r²SCAN+SOC run on W2Mo2Si7Ge (space group I4mm, No. 107), P = 4.5 GPa finished: near-Fermi-level density of states (DOS, window half-width ≈ 0.4 eV) = 0.103 states/eV per atom